Computed values

When the gas-phase oxidative addition NiCl2 + SiHCl3 → NiH(SiCl3)Cl2 is calculated with ωB97X-D3(BJ) (remark: a species has a lower, rearranged form; a species has a lower isomer; a species is a high-lying quintet, not what would really form), the net atomic charge of Ni in the product from Hirshfeld population analysis is 0.25 e.